{"compound": "perovskite calcium zirconium sulfide", "method": "r2SCAN with HSE06 band edges", "p-type Fermi-level pinning energy relative to the valence band maximum [eV]": 0.93, "n-type pinning energy below the conduction band minimum [eV]": -0.28}
{"compound": "Zn₂SnSe₄", "space_group": "I4̄", "system": "Sb-for-Sn substitution (Sb_Sn)", "method": "r2SCAN+rVV10 with HSE06 band edges", "unpaired electron count at charge +1": 0.00, "unpaired electron count at charge 0": 1, "unpaired electron count at charge -1": 0.00}